## Janus SnSSe (space group P3m1)
PBE+D3(BJ) results
bulk elastic modulus: 35 GPa

## FePtNi2 (space group Pmm2)
EAM (force field) results
bulk elastic modulus: 197 GPa

## monoclinic W₂HfSnSe₈ (space group C2/m)
PET-MAD-S 1.6 (machine-learned potential) results
bulk elastic modulus: 35 GPa

## tetragonal KMgSb (space group P4/nmm), in the unit cell of KMgBi
PET-OMat-S (machine-learned potential) results
bulk elastic modulus: 16 GPa

## trigonal TiSSe (space group P3̄m1)
rev-vdW-DF2 results
bulk elastic modulus: 42 GPa

## tetragonal TiSiO₄ (titanium orthosilicate) (space group P4̄2₁m)
rigid-ion Morse (force field) results
bulk elastic modulus: 259 GPa

## hexagonal diamond Si (space group P63/mmc)
DFT (r2SCAN) results
bulk elastic modulus: 97 GPa
experiment: Si (cubic diamond, Fd-3m): bulk modulus = 98 GPa (298 K)

## hexagonal InGa₂As₃ (space group P6₃mc)
GFN1-xTB (tight binding) results
bulk elastic modulus: 59 GPa

## Zr2Ta3N5 (space group R-3m)
MACE-MPA-0 (machine-learned potential) results
bulk elastic modulus: 310 GPa

## triclinic GaAlPBi (space group P1)
PET-OMat-S (machine-learned potential) results
bulk elastic modulus: 50 GPa

## fluorite-type nickel disilicide
DFT (PBEsol) results
bulk elastic modulus: 157 GPa

## rhombohedral Li₇VO₆ (space group R3)
DFT (PBEsol) results
bulk elastic modulus: 100 GPa